Computed values

Q: What does HSE06 give for Ga substituting for Ge in HfGeS (P4/nmm) (1 in 8)?
A: The substitution energy is -0.1 eV.

Q: What does r²SCAN give for Y$_4$RuSe$_3$ (No. 65)?
A: The density of states within about 0.4 eV of the Fermi level is 0.507 states/eV per atom.

Q: What does HSE06+D3 give for a two-dimensional crystal of LiYI$_4$ (No. 10) (1L)?
A: The calculated band gap is 3.3 eV.

Q: What does PBEsol give for neutral V$_\text{Se}$ in Sc$_4$Sb$_3$Se (No. 25) (32-site supercell)?
A: The density of states within about 0.4 eV of the Fermi level is 0.477 states/eV per atom.

Task: estimate the PBEsol result for TaCu$_2$Al (No. 99).
Answer: lowest optical phonon at the zone centre (negative if imaginary) 122.8 cm⁻¹

Task: estimate the LDA result for YZrB$_4$ (No. 191).
Answer: density of states within about 0.4 eV of the Fermi level 0.244 states/eV per atom

Task: estimate the r²SCAN result for neutral Hg$_\text{i}$ in CdHgZn$_3$Te$_5$ (No. 8) (30-atom supercell, referenced to the pure elements).
Answer: formation energy 1.8 eV

Q: What does r²SCAN-L give for Ni$_{10}$SnSiSe$_4$ (No. 65) (remark: doubtful: it includes the strain energy of another functional's geometry)?
A: The formation energy is -0.3 eV per atom.

Task: estimate the r²SCAN result for Ge$_\text{Ta}$ in baddeleyite-type TaNO (1 of 8 replaced).
Answer: net spin moment of the cell 1 μB and largest spin moment on one atom 0.497 μB

Q: What does HSE06 give for CuPdAu7 (P312)?
A: The calculated band gap is 0.0 eV.

Task: estimate the MACE-MPA-0 (machine-learned potential) result for Zn3Cd3SeSTe4 (Cm).
Answer: bulk modulus 43 GPa

Q: What does LDA give for neutral V$_\text{La}$ in C15b MgLaNi$_4$ (24-site supercell)?
A: The density of states within about 0.4 eV of the Fermi level is 1.007 states/eV per atom.